Calculated properties

Calculations on Ga₃SiV₂ (Fdd2) with SevenNet-0 (machine-learned potential) yield an average volume per atom of 15.7 Å3/atom. With PBEsol, we obtain for MgMn₅Se₆ (P-62m) an average volume per atom of 22.9 Å3/atom. Calculations on TiZr2Ru4Ge2Si2 (Immm) with PET-OMAD-S (machine-learned potential) yield an average volume per atom of 15.5 Å3/atom. Calculations on MnPtTe (R3m) (-1.5% strain applied along the [1-100] axis) with PBEsol yield an average volume per atom of 20.2 Å3/atom.